Calculations on interstitial H in amorphous In-Al-Zn oxide (In:Al:Zn = 3:1:2) (154-atom sample no. 4) with HSE06 (relaxed in HSE06) (remark: a learned potential made the glass; not checked against measurements; the RPA puts such levels lower in energy) yield a position of the (+1/-1) defect level below the bottom of the conduction band (energetically most favourable site for each charge, hydride centres only at -1) of -0.99 eV and a trap depth below E_C of the (+1/-1) level, with the energetically preferred site taken for each charge of -0.56 eV. Calculations on an N atom (in C2H6N; bonded to 2 C, and to Al of the surface) of the adsorbed product of the step Ti(NMe2)4 → Ti(NMe2)3* + NMe2* on pristine AlN (10-10) facet (coverage 1.08 per nm²) with r2SCAN ΔSCF on r2SCAN+rVV10 geometries (remark: not checked against measurements; the product may have lower forms) yield a ΔBE(N 1s) vs. N bonded to 2 C and Ti in Ti(NMe2)4(g) of -0.29 eV, an initial-state part of the N 1s shift (relative to N bonded to 2 C and Ti in gaseous Ti(NMe2)4) of 0.50 eV and a final-state (screening) part of the N 1s shift (relative to N bonded to 2 C and Ti in gaseous Ti(NMe2)4) of -0.79 eV.